InGaZnO4 with an amorphous structure, In atom (with a share of the trapped electrons; neighbours O at 2.07 and 2.19 Å; nearest metal Zn at 2.67 Å; 1.97 Å from the defect) at an O vacancy holding one H (charge -1; as H on metal; the missing O was bonded to 3 In and 1 Zn; nearest metals Zn at 1.6 Å, In at 2.0 Å, In at 2.3 Å, In at 2.5 Å and Ga at 3.6 Å) / r2SCAN (remark: such values missed their lab check, which had only other elements; a learned potential made the glass; metals trap two of the electrons, and in HSE06 such forms are almost never as stable as charge +1; the sign means little, as η is near 1) / C_Q (e²qQ/h) of ¹¹⁵In 530 MHz / asymmetry parameter η of the electric field gradient tensor 0.94